## Si(100)-(2×1), with one H on each dimer atom, band of the twist of CH2 bonded to two C (one mode per cell) at the reacting site after the step Si-H* + Si(nPr)(OMe)3 → Si-Si(nPr)(OMe)2* + MeOH, 1.2 nm² cell
r2SCAN+rVV10 results
remark: the product may have lower forms
ν̃_harm: 1322 1/cm
harmonic wavenumber after deuteration (H → D): 970 1/cm

## α-cristobalite SiO2(101) with 4.9 OCH3 per nm², band of the antisymmetric C-H stretch of CH3 bonded to O (16 modes per cell), 1.6 nm² cell
PBEsol results
remark: such values missed their lab check in r2SCAN+rVV10
harmonic vibrational frequency (intensity-weighted average): 3007 1/cm